DFT results

Calculations on Mg₂InN in P3̄m1 with PBEsol yield a magnetic moment of 0.00 μB/atom.

Calculations on YMgO₂F in R3m with r2SCAN yield a magnetic moment of 0.00 μB/atom.

With r2SCAN, we obtain for In₃O₃N in R3m a magnetic moment of 0.00 μB/atom.

Calculations on KIrTe₂ in R3̄m with r²SCAN+rVV10 yield a magnetic moment of 0.00 μB/atom.

With revTPSS, we obtain for TaW in Pm-3m a magnetic moment of 0.00 μB/atom.

With r²SCAN+U, we obtain for La3BiFe4O12 in R3 a magnetic moment of 0.00 μB/atom.

With r2SCAN, we obtain for NiAs-type IrSn a magnetic moment of 0.00 μB/atom.

With r²SCAN+rVV10, we obtain for ErCl₃ in Pnnm (remark: 4f moments left out) a magnetic moment of 0.00 μB/atom.

Calculations on Ni₃PtZn₄ in P4/mmm with r2SCAN yield a magnetic moment of 0.00 μB/atom.

With r2SCAN, we obtain for Na2HfO3 in C2/m a magnetic moment of 0.00 μB/atom.

Calculations on Y₂S₃ in Pnma with HSE06+D3 yield a magnetic moment of 0.00 μB/atom.

Calculations on NaCaB₄C₄ in I422 with r2SCAN yield a magnetic moment of 0.00 μB/atom.